Neutral V_Ru in L21 NbRu2Al (32-atom simulation cell, with respect to the elemental phases) was studied in PBEsol, where its formation enthalpy equals 2.61 eV.
Fe_Ru in Co3Ru (space group P63/mmc) (1 out of 6) was studied in PBEsol, where its ΔE_sub equals -0.35 eV.
the Ti3CN2 (010) surface (space group Immm) (6.3 Å thick layer) was studied in optB88-vdW, where its workfunction equals 3.46 eV.
Within WC, the fluorite-type Al2Cu (111) surface (6.6 Å thick layer) is found to have a near-Fermi-level density of states (DOS, window half-width ≈ 0.2 eV) of 0.550 states/eV per atom.
The (11-20) surface of InAlAsSb (space group R3m) (7.8 Å film) was studied in LDA, where its near-Fermi-level density of states (DOS, window half-width ≈ 0.2 eV) equals 0.274 states/eV per atom.
Si8C7Ge (space group Pm) was studied in r2SCAN, where its near-Fermi-level density of states (DOS, window half-width ≈ 0.4 eV) equals 0.066 states/eV per atom.
the FePtNi2 (110) surface (space group Pmmm) (8.3 Å thick layer) was studied in PBE, where its near-Fermi-level density of states (DOS, window half-width ≈ 0.2 eV) equals 1.066 states/eV per atom, its spin polarisation in the vicinity of the Fermi level equals -56.46 % and its largest on-site spin moment equals 2.958 μB.
zinc blende HfC was studied in HSE06, where its calculated energy band gap equals 1.02 eV.
The (001) surface of wolframite-type ScTaO4 (space group P2/c) (5.1 Å film) was studied in PBEsol, where its CBM depth below vacuum equals 3.76 eV.
P_O (next to 3 Cd and 1 Zn) in ordered Cd0.5Zn0.5O (space group R3m) (1 out of 14) was studied in MACE-MPA-0 (machine-learned potential), where its ΔE_sub equals 3.95 eV.
Within MACE-MPA-0 (machine-learned potential), neutral V_Pt in YPtGa3 (space group I-4m2) (25-atom simulation cell, with respect to the elemental phases) is found to have a formation enthalpy of 1.82 eV.
Mn_Fe (site 2 of 3) in Fe5PtNi4 (space group P4/mmm) (20% Mn-doped) was studied in r2SCAN, where its near-Fermi-level density of states (DOS, window half-width ≈ 0.4 eV) equals 0.658 states/eV per atom, its spin polarisation in the vicinity of the Fermi level equals -55.91 %, its M_tot per cell equals 18.95 μB and its largest on-site spin moment equals 3.611 μB.
LaThIr6B4 (space group P6/mmm) was studied in PBEsol (remark: doubtful), where its enthalpy of mixing ΔH_mix from the P6/mmm end members ThIr3B2 and LaIr3B2 equals -2.621 meV per atom.
Within HSE06@PBE, Ge substituting for Si (6-fold site) in SnSi3O8 (space group Immm) (1 in 12) is found to have a calculated largest eigenvalue gap in the neighborhood of the Fermi level of 4.887 eV and a calculated HOMO-LUMO energy gap ΔE_HL of 4.887 eV.
Within PBE, the CoNiGeSi (010) surface (space group Pmn21) (5.3 Å thick layer) is found to have a near-Fermi-level density of states (DOS, window half-width ≈ 0.2 eV) of 1.059 states/eV per atom.
Li4TaBiNbVO12 (space group R3) was studied in MACE-MPA-0 (machine-learned potential), where its Voigt–Reuss–Hill shear modulus equals 42.78 GPa, its E_Hill equals 112.2 GPa, its single-crystal elastic constant C11 equals 166.3 GPa, its single-crystal elastic constant C12 equals 68.68 GPa, its single-crystal elastic constant C13 equals 57.59 GPa and its single-crystal elastic constant C33 equals 196.1 GPa.